Computed values

| Crystal | Symmetry | Case | Functional | Mean nearest-neighbor separation [Å] | Film thickness t from the outermost nuclear positions [Å] | Separation of the closest pair of atoms [Å] |
|---|---|---|---|---|---|---|
| Hf4MnRh3 (110) surface | P4/mmm | film 6.8 angstroms in thickness | DFT-PBEsol | 2.692 | 4.713 | 2.620 |
| CsGeBiBr6 (11-20) surface | P312 | film 10.9 angstroms in thickness | DFT-PBEsol | 2.777 | 11.22 | 2.448 |
| La3Y2Au3 (001) surface | Immm | film 10.9 angstroms in thickness | DFT-r2SCAN | 3.004 | 9.986 | 2.819 |
| UCoAl (10-10) surface | P-62m | film 22.3 angstroms in thickness | DFT-PBEsol | 2.543 | 21.05 | 2.405 |
| MgZr2 | C2/m | (10-11) surface, 13.7 Å film | DFT-r2SCAN | 3.077 | 11.84 | 2.994 |
| Co5Se8 (001) surface | F-43m | film 4.8 angstroms in thickness | DFT-r2SCAN | 2.218 | 3.078 | 2.216 |
| Sc4In2O (001) surface | I4/mmm | film 22.6 angstroms in thickness | DFT-r2SCAN | 2.488 | 19.98 | 2.164 |
| half-Heusler TaCoSn (110) surface | - | film 6.2 angstroms in thickness | DFT-r2SCAN | 2.502 | 4.551 | 2.433 |